DFT results

DFT (PBE) predicts that a neutral Ga interstitial (Ga(i)) in GaNb4Se8 (space group F-43m) (periodic cell with 26 atoms) has a density of states within about 0.4 eV of the Fermi energy of 0.394 states/eV per atom.

DFT-LDA predicts that a neutral Re vacancy in ReRuB4 (space group P-6m2) (24-atom cell) has a density of states within about 0.4 eV of the Fermi energy of 0.325 states/eV per atom.